Computed values

| compound | symmetry | case | method | result | experimental value |
|---|---|---|---|---|---|
| Ag2CdSnTe4 | I-42m, no. 121 | - | HSE03 | computed minimum vertical band gap 0.403 eV | - |
| Cs4TlBr5 | I4 | -0.5% biaxial strain in the (001) plane | r²SCAN | computed minimum vertical band gap 4.339 eV | - |
| ordered Ga0.125Al0.875N | P3m1, no. 156 | - | r²SCAN | computed minimum vertical band gap 4.092 eV | - |
| Zn3NF3 | Pm-3m, no. 221 | - | TPSSh | computed minimum vertical band gap 3.813 eV | - |
| CdZn2S2Se | C222, no. 21 | +1.5% biaxial strain parallel to (001), zero out-of-plane strain | TASK | computed minimum vertical band gap 2.154 eV | - |
| Zn2SnSiSbAs3 | P1, no. 1 | - | HSE06 | computed minimum vertical band gap 1.020 eV; m_h* (harmonic average over directions) 0.141 m_0 | - |
| ordered Mg0.5Hg0.5Se | Pmn21, no. 31 | - | HSE06 | computed minimum vertical band gap 1.364 eV | - |
| BeCdSn2As4 | I-4, no. 82 | - | TPSSh | computed minimum vertical band gap 0.689 eV | - |
| CaHg2Cd2S5 | Imm2, no. 44 | - | DD-PBE0 | computed minimum vertical band gap 1.675 eV | - |
| LiRhSe2 | P-3m1, no. 164 | - | HSEsol | computed minimum vertical band gap 1.513 eV | - |
| CsLaS2O8 | P-3m1 | - | AM05 | computed minimum vertical band gap 4.773 eV | - |
| Na2GeN2 | I4/mmm | -0.75% biaxial strain in the (100) plane | HSEsol | computed minimum vertical band gap 1.612 eV; strain energy 0.774 meV per atom; average in-plane stress (tensile positive) -1.029 GPa | - |
| Mg2CdHgZn2Te6 | P2, no. 3 | +2.4% biaxial strain parallel to (001), zero out-of-plane strain | HSE06 | computed minimum vertical band gap 1.127 eV; strain energy 11.07 meV per atom; average in-plane stress (tensile positive) 2.402 GPa | - |
| LaAgOS (lanthanum silver oxysulfide) | P4/nmm, no. 129 | - | GW (G₀W₀@HSE06) | computed minimum vertical band gap 2.557 eV | - |
| BaN6 (barium diazide) | Fddd, no. 70 | at the lattice parameters of CaN6 | HSE12s | computed minimum vertical band gap 5.212 eV | - |
| BeOsGe | I4mm | - | HSE06 | computed minimum vertical band gap 2.234 eV | - |
| Ca2HgZnSe4 | R3m, no. 160 | at the lattice parameters of Ca2HgZnS4 | GW (G₀W₀@HSE06) | computed minimum vertical band gap 2.106 eV | - |
| Cd2Zn3S2Se3 | Imm2 | +1.5% biaxial strain in the (001) plane, other dimensions held | HSE06 | computed minimum vertical band gap 1.944 eV | - |
| InAl7As5Sb3 | R3m, no. 160 | - | PBE0+SOC | computed minimum vertical band gap 1.688 eV | - |
| ordered Sc0.6Ga0.4N | R-3m, no. 166 | at the lattice parameters of Sc3In2N5 | HSE06 | computed minimum vertical band gap 2.813 eV | - |
| Li2ThSnSe4 | P2/m, no. 10 | - | rVV10 | computed minimum vertical band gap 1.113 eV | - |
| CaGe4O9 | C2, no. 5 | (010) in-plane biaxial strain of -0.5% | SCAN+rVV10 | computed minimum vertical band gap 3.833 eV | - |
| HfTi2SiC4 | P3m1 | - | HSE06 | computed minimum vertical band gap 1.626 eV | - |
| ZnTe | R3m | - | DSH+SOC | computed minimum vertical band gap 2.345 eV | ZnTe (F-43m): band gap 2.3 eV (bulk) |